Calculated properties

The C–Ti complex (C_O–Ti_Hf) in HfZrO4 (Pc, #7) (polar o-phase, (001) planes stacked Hf/Zr/Hf/Zr, q = -2, O site with 2 × d(Hf–O) of 2.12–2.24 Å and 2 × d(Zr–O) of 2.15–2.26 Å) was studied in DFT-r2SCAN (remark: such values missed their lab check), where its O 1s binding energy shift from the defect-free crystal in the initial-state approximation, for one atom 2.3 Å from the defect centre (lower value of 2 site types at this distance) equals -0.51 eV, its initial-state O 1s core-level binding energy shift relative to the pristine crystal, averaged over 2 atoms at 2.3 Å from the defect center (higher value of 2 inequivalent site types at that distance) equals -0.30 eV, its initial-state shift in O 1s core-electron binding energy (ΔCEBE) from its perfect-crystal value, for a single atom 2.5 Å from the defect center equals -0.33 eV, its initial-state shift in O 1s core-electron binding energy (ΔCEBE) from its perfect-crystal value, for a single atom 2.7 Å from the defect center equals -0.42 eV, its initial-state shift in O 1s core-electron binding energy (ΔCEBE) from its perfect-crystal value, for a single atom 3.0 Å from the defect center equals -0.37 eV and its O 1s binding energy shift from the defect-free crystal in the initial-state approximation, for one atom 3.3 Å from the defect centre (lower value of 2 site types at this distance) equals -0.56 eV.
Within r²SCAN+rVV10, K/Nb co-doped perovskite BaTiO3 (1 K_Ba + 1 Nb_Ti per 8 f.u.) (single SQS, relaxed to zero stress) (remark: not checked against measurements) is found to have a ΔE vs. 0.875 BaTiO3 (perovskite) + 0.125 KNbO3 (perovskite) of 23.0 meV per formula unit.
the step from cyclo[C(CHO)CHCHCHCH]* and O* (initial state) to cyclo[C(CO)CHCHCHCH]* and OH* (final state) on the Ir(100) facet was studied in harmonic transition-state theory on RPBE//rev-vdW-DF2, where its log10 of the forward rate constant in site⁻¹ s⁻¹ at 200 °C and unit coverages equals 5.6, its log10 of the forward rate constant in site⁻¹ s⁻¹ at 300 °C and unit coverages equals 6.8, its log10 of the forward rate constant in site⁻¹ s⁻¹ at 400 °C and unit coverages equals 7.7 and its log10(k_rev/s⁻¹) at 300 °C, per site at unit coverages equals 2.6.
A Zn atom (bonded to 4 O at 1.91 to 2.02 Å) in amorphous In-Ga-Zn-O (In:Ga:Zn = 2:1:2) (quenched structure 7, no defects) was studied in HSE06 on r²SCAN geometries (remark: such values missed their lab check; a learned potential made the glass), where its ⁶⁷Zn quadrupole coupling constant (C_Q) equals -23.5 MHz.
A Si atom (bonded to 2 F, and to O of the surface) of intact adsorbed SiF2 on a-HfO2 with OH coverage of 6.7 nm⁻² (adsorbed at a surface density of 0.84 × 10¹⁴ per cm²) was studied in HSE06 ΔSCF on r²SCAN+rVV10 geometries (remark: not checked against measurements; one small patch, and a learned potential made the glass), where its ΔBE(Si 2p3/2) vs. gas-phase SiF2 (reference Si bonded to 2 F) equals -3.52 eV.
The reaction O-H* + Si2Cl6 → O-Si(SiCl3)Cl2* + HCl (first ligand exchange; SiCl3 = trichlorosilyl) on Si0.5Ge0.5(100), with OH on each dimer's Si and H on its Ge, on alternate sides of the row (1.22 nm² cell) was studied in RPBE//r²SCAN+rVV10 (remark: r2SCAN+rVV10 missed its lab check on barriers; one random arrangement of the alloy), where its Ea, largest rise from a local minimum to a saddle point equals 0.91 eV, its energy of the transition state above the separated reactants equals 1.51 eV, its reverse reaction barrier, largest minimum-to-saddle-point rise equals 1.06 eV and its max(Ej − Ei) over all states i and later states j of the reaction path, including the desorbed state equals 1.51 eV.
an ordinary Si–N bond near the interface between the Si3N4 film and the polar surfaces of Al0.25Ga0.75N (1.1 Å into the amorphous Si3N4 from interface 2, the N face, (000-1), of Al0.25Ga0.75N against Si3N4, total charge 0, reaction: Si-N + H2O → Si-OH + H-N) was studied in DFT-r2SCAN (remark: one path at one site in one model; the bonds that change differ from those named; an end point may not be fully relaxed; may include a change elsewhere in the stack; more than one step, with one saddle converged; not checked against measurements), where its forward barrier height equals 1.93 eV.
Within r²SCAN on HSE06 geometries, a Tc dopant on a Ga site in monoclinic gallium sesquioxide (charge +1, spin 3/2, on the Ga site with 6 O at a mean 2.00 Å, about Cs symmetry, nucleus: Ga with 4 O at 1.82 to 1.89 Å, 3.36 Å from the atom with the most spin) is found to have a ⁶⁹Ga quadrupolar coupling constant CQ of 19.0 MHz and a spin density integrated over the atom's Voronoi cell of 0.005 electrons.
Within r²SCAN on HSE06 geometries, a C-vacancy complex (C_Ge–V_Ge) in alpha-Ge (at the measured lattice, charge -2, spin 1, about Cs symmetry, nucleus: Ge with 4 Ge at 2.44 to 2.48 Å, 3.55 Å from the atom with the most spin) (remark: the isotropic part lacks core polarization) is found to have a ⁷³Ge isotropic HF parameter a of -6.36 MHz and a ⁷³Ge axial hyperfine parameter b (defined by A∥ = a + 2b) of -1.29 MHz.
The reaction Ge-Se + NH3 → Ge-NH2 + H-Se of one molecule with one Ge-Se bond in vitreous GeSe (for a single 2.43 Å bond selected for its low transition-state energy, attacked Ge coordinated by 2 Se and 2 Ge, leaving Se by 2 Ge, Ge–Se–Ge angle 94°) was studied in PBE0-D3(BJ) on r²SCAN+rVV10 geometries (remark: a learned potential made the glass), where its theoretical zone-centre energy gap of the cell prior to the molecule's arrival equals 1.99 eV, its theoretical reactant-state energy gap of the cell at the Gamma point (molecule alongside) equals 1.97 eV and its theoretical band gap Eg of the simulation cell (Γ point, product) equals 1.85 eV.
Within RPBE on r²SCAN geometries, Au interstitial migration in Mo2C (Pbcn, #60) (lattice constants a < c < b) (remark: not checked against measurements) is found to have an energy barrier for migration parallel to [001] of 0.79 eV, an in-plane (010) migration barrier, upper bound of 2.21 eV, an Em (3D), upper bound of 2.39 eV and a highest saddle-point energy along the Au diffusion path relative to bulk Au of 7.48 eV.
gaseous V(SiMe3)Cl2 (name: dichloro(trimethylsilyl)vanadium) was studied in ωB97M-V//ωB97X-D3(BJ) (remark: not checked against measurements), where its adiabatic IP (cation undergoes rearrangement) equals 6.24 eV.